Computed values

[r²SCAN+D3(BJ)] Pt5PdTe12 (space group C2/m): average DOS within approximately ±0.4 eV of the Fermi level = 0.340 states/eV per atom
[DFT (PBEsol)] MnTiCl₆ (space group R-3): shear modulus (VRH average) = 22.50 GPa, E_Hill = 52.99 GPa, stiffness matrix element C11 = 49.66 GPa, stiffness matrix element C12 = 5.28 GPa, stiffness matrix element C13 = 18.89 GPa, stiffness matrix element C33 = 71.17 GPa
[DFT (r2SCAN)] La₂Au₆Al (space group P-3m1), -1.6% uniaxial strain along [0001]: average DOS within approximately ±0.2 eV of the Fermi level = 0.400 states/eV per atom, uniaxial stress σ (positive in tension) = -1.076 GPa
[DFT (r2SCAN)] ordered Mg₀.₂₅Cd₀.₇₅Se₀.₇₅Te₀.₂₅ (space group Pmm2), +1% biaxial strain in the (001) plane: volume per atom = 24.1 Å³ per atom
[rVV10] C4H5PO4S (space group P-1): frequency of the lowest Γ-point optical mode (negative values denote imaginary frequencies) = 46.96 cm-1
[hybrid DFT (HSE06)] ZrTaN₂ (space group Pmma): theoretical E_gap = 0.00 eV
[DFT (PBEsol)] CsCdAs₃O₆ (space group R3): frequency of the lowest Γ-point optical mode (negative values denote imaginary frequencies) = 47.86 cm-1, mean high-frequency relative permittivity = 3.740, long-wavelength refractive index n_∞ averaged over polarisation directions = 1.934, optical birefringence (extraordinary minus ordinary) = 0.032
[MACE-MPA-0 (machine-learned potential)] FeInPb (space group Ima2) (remark: without LO-TO splitting): highest Γ-point phonon frequency = 153 cm-1
[hybrid DFT (HSE06)] Sc₆SiTe₄S (space group C2/m): average DOS within approximately ±0.4 eV of the Fermi level = 0.393 states/eV per atom
[DFT (LDA)] Li2RhGa (space group F-43m) (remark: without LO-TO splitting): highest Γ-point phonon frequency = 451 cm-1
[hybrid DFT (HSE06)] ordered PbMg₃Se₂Te₁.₅S₀.₅ (space group Fmm2): theoretical E_gap = 1.88 eV
[PBEsol+D3] MgLa₂SiS₆ (space group R-3): ΔH_f = -1.69 eV/atom